DFT results

Si-Si scission by F⁻(aq) (Si model cluster: Si(SiH₃)(OH)₂-SiH₃), associative attack at 1 molar etchant, with 3 more water molecules included explicitly by PBE0-D3(BJ)/SMD//B3LYP-D4 (remark: this method missed its lab check) → free energy of activation ΔG_act (25 °C, max. rise from reactants or any prior minimum) 48.8 kJ/mol, log10 k (Eyring, per bond, k in s⁻¹, 25 °C, 1 M etchant) 4.2
a free-standing (10-10) film of 8 cation layers cut from α (corundum, R-3c) Al2O3, indexed on a 4.8 × 4.8 × 13.0 Å cell, bare by one-shot HSE06 on r²SCAN+rVV10 orbitals and geometries (remark: not checked against measurements; the k-mesh can miss a band edge) → χ (bulk CBM, two-surface average) 0.61 eV